First-principles data

crystal	system	functional	remark	surface stress along the cell's 5.09 Å edge (positive if tensile) [N/m]	surface stress perpendicular to the cell's 5.09 Å edge (positive if tensile) [N/m]	magnitude of the shear surface stress along the cell's 5.09 Å edge [N/m]
a free-standing (010) film of 6 cation layers cut from monoclinic (P21/c) HfO2	with 1 × (O replaced by 2 Cl) on each face per 26 Å² cell	r2SCAN+rVV10	not checked against measurements	-1.87	-0.57	0.24